Calculated properties

crystal	space group	case	method	result
rhombohedral Bi2Se3	R-3m	In on Bi's site	r²SCAN+rVV10	Bader charge on In for defect charge state q = 0 1.21 e
tellurobismuthite (Bi2Te3)	-	indium replacing bismuth	r²SCAN+rVV10	Bader charge on In for defect charge state q = 0 0.86 e; Bader charge on In for defect charge state q = -1 0.68 e